Computed values

At the WC level, ScGdO3 (space group Pnma) shows a magnetization M of 1.40 μ_B/atom. According to DFT-PBE, HfSi7C8 (space group P3m1) has a directionally averaged hole effective mass (harmonic mean) of 0.818 m₀. According to WC, InSc3YN5 (space group R3m) (+1.2% biaxial strain in the (0001) plane) has a computed electronic band gap of 0.46 eV. According to WC, Al2CoRu (space group P4/mmm) (on the lattice of RuRhAl2) has a DOS within ~0.2 eV of EF of 0.621 states/eV per atom, an average electron speed at the Fermi level of 3.944 10⁵ m/s and a maximum local spin moment of 0.000 μ_B. At the PBE+D3(BJ) level, Bi3Te2S (space group P-3m1) (-0.8% biaxial strain in the (0001) plane) shows a unit-cell edge length a of 4.286 angstrom, a c lattice constant of 23.42 angstrom, a ρ_calc of 8.150 g cm⁻³, an average nearest-neighbour interatomic distance of 2.986 angstrom, a minimum first-shell coordination distance d_min of Bi of 2.774 angstrom and a maximum first-shell bond length around bismuth of 3.210 angstrom. In the lab, unstrained Bi3Te2S (sulphotsumoite, P-3m1) shows a = 4.316, c = 23.43 Å and a density of 8.13 g/cm³ (calculated from cell, X-ray). At the PET-OMAD-S (machine-learned potential) level, CdAu3 (space group Pm-3m) (at 6 GPa) shows a minimum optical phonon frequency ω_min at the Γ point (imaginary modes negative) of 85.12 cm-1. At the DFT-PBE level, WC-type CrC shows a DOS within ~0.2 eV of EF of 0.335 states/eV per atom and an average electron speed at the Fermi level of 3.610 10⁵ m/s. According to DFT-PBE, In3Cu4ScO8 (space group C2/m) (+1.6% biaxial strain in the (001) plane) has a strain-induced change in total energy of 4.349 meV atom⁻¹ and an avg. in-plane stress (+ = tension) of 3.405 GPa.